First-principles data

[SevenNet-l3i5 (machine-learned potential)] Pd-Pt-In compound PdPtIn2 (P4/mmm): PdIn–PtIn mixing energy (Pm-3m endmembers as reference) = 3.308 meV atom⁻¹